First-principles data

r2SCAN+rVV10 gives SiHMe3 adsorbed on bare MgO(100) (coverage 0.71 per nm², intact) a length of the shortest adsorbate-to-surface H-Mg bond of 2.19 Å.